Simulation summary

According to PBEsol, Fe4RhCo3 in P4/mmm (-3.6% biaxial strain in the (001) plane) has a density of states N(E) averaged over approximately EF ± 0.2 eV of 0.884 states/eV per atom, a spin polarization around the Fermi energy of -57.80 %, a highest spin magnetic moment among all atomic sites of 2.764 μ_B, an elastic strain energy of 17.79 meV per atom and a mean biaxial stress (tension positive) of -5.516 GPa.
According to LDA, Ta2NbMoC4 in R3m has a density of states N(E) averaged over approximately EF ± 0.2 eV of 0.396 states/eV per atom.
At the LDA level, a sheet of TiVSe2Te2 (+1% biaxial strain in its plane) shows a density of states N(E) averaged over approximately EF ± 0.2 eV of 0.659 states/eV per atom, a spin polarization around the Fermi energy of 37.81 % and a highest spin magnetic moment among all atomic sites of 0.918 μ_B.
According to r²SCAN+SOC, LuRu3C in Pm-3m (+2.4% biaxial strain in the (110) plane, other dimensions held) has a density of states N(E) averaged over approximately EF ± 0.2 eV of 0.642 states/eV per atom.